tetragonal LaPd$_5$Si (#123) by r2SCAN -> average volume per atom 17.2 Å3/atom
orthorhombic Al$_2$Te$_2$Se (#36), start: r²SCAN by GW (G0W0 from r2SCAN) -> calculated band-gap energy 3.00 eV
IrPt6CuSi4 (P-43m) by r2SCAN -> bulk modulus 220 GPa
scheelite cerium niobate by r2SCAN+U (remark: the magnetic order is undecided) -> maximum local moment m$_{max}$ 0.95 Bohr magnetons, magnetisation μ$_{0M}$ 0.14 T, energy advantage of parallel spin alignment over the best alternative arrangement 0.0 meV per magnetic atom
monoclinic Ca$_2$IrTaO$_6$ (#14) by PBEsol -> density 7.83 g/cm3, E$_{compound}$ − E$_{competing}$ phases 60 meV atom⁻¹
orthorhombic VPtB$_3$(170) (#63) by PBEsol -> electron work function 5.16 eV
triclinic Li$_2$Ba$_2$Mg$_2$Al$_2$GeSiN$_8$ (#1) by PBEsol, at the ground state's structure -> estimated energy of the trivalent cerium 5d state below the bottom of the conduction band 0.93 eV
tetragonal SrV$_2$As$_2$O$_8$ (#100) by r2SCAN+U -> E$_f$ -2.18 eV atom⁻¹